Calculated properties

At the r2SCAN level, the (001) surface plane of tetragonal BaRh2Ge2 in I4/mmm, #139 (slab: large) shows a CO adsorption energy using the regularized-restored SCAN (r²SCAN) functional of -0.731 eV.
According to r2SCAN, ThRh2Si2 in I4/mmm has a heat of formation of -1.14 eV/atom.